compound; space group; case; functional; remark; V/N [Å³ per atom]
Ba2BiNbO6; Amm2; at 7.5 GPa; r2SCAN; doubtful: the k-mesh, or the interpolation on it, may be too coarse; 15.2
MgGeNP; P3m1; uniaxially strained by +1% along [11-20]; PET-OMAD-S+D3(BJ) (machine-learned potential); -; 16.3